DFT results

crystal & symmetry & system & method & computed band gap [eV] \\
\hline
S$_2$Sc$_2$Se(100) & Immm, no. 71 & 14.9 Å thick film & GAM & 1.3 \\
BaPd$_2$SbSn(010) & P2$_1$/m, no. 11 & 4.7 Å thick film & HSE06 & 0.0 \\
In3AlN4 & R-3m & (11-20) surface, 6.4 Å film & vdW-DF3-opt1 & 0.0 \\
Zr2NiP2 & P63/mmc & - & PBEsol+DMFT & 0.0 \\
Pd$_2$PtSn$_3$Y$_3$ & P-62m, no. 189 & - & HSEsol & 0.0 \\
MoSn$_3$Te$_{10}$V & Cm, no. 8 & - & MVS & 0.0 \\
Ge$_2$SeTe & P2/m, no. 10 & - & HSE06 & 0.2 \\
Al$_3$As$_5$Ga$_2$InP & Cm, no. 8 & - & WC & 1.0 \\
AuFeLa$_3$(010) & C2/m, no. 12 & 3.8 Å thick film & PBEsol+DMFT & 0.0 \\
BaCu$_2$Mg(11-20) & R-3m, no. 166 & 4.5 Å thick film & HSE12s & 0.0 \\
MoPt(101) & P4/mmm, no. 123 & 9.0 Å thick film & HSE06 & 0.0 \\
LaO$_2$(100) & Immm, no. 71 & 11.1 Å thick film & SG4 & 1.6 \\
AcMgO$_6$Re(11-20) & P312, no. 149 & 10.5 Å thick film & r2SCAN & 1.2 \\
C$_2$Hf$_4$InSb(11-20) & P-6m2, no. 187 & 6.7 Å thick film & HSE06 & 0.0 \\
CaO$_8$Ti$_2$W(110) & C2/m, no. 12 & 14.1 Å thick film & HSE06 & 3.7 \\
tungsten monoboride & - & slab cut parallel to the (100) plane, thickness ~10 Å, Mo replacing the outermost W atoms & HSE06 & 0.0 \\